Ta3W2Mo3 (Pmmm)
functional: MACE-MPA-0 (machine-learned potential)
K0: 302 GPa

Mn2Se6Ti (P-3m1, #164), P = 3 GPa
functional: PBEsol+DMFT
maximum long-time d-shell magnetic moment in the paramagnetic phase: 2.986 Bohr magnetons
largest instantaneous d-electron local moment: 3.254 Bohr magnetons

Ba6GeO2Si (I-42m, #121)
functional: DFT-HSE06
calculated minimum direct energy gap: 0.366 eV

Be2GeSiAs4 (P1)
functional: DFT-PBEsol
density of states N(E) averaged over approximately EF ± 0.4 eV: 0.043 states/eV per atom
configurational energy (I-4 ordering taken as zero): 30.32 meV per atom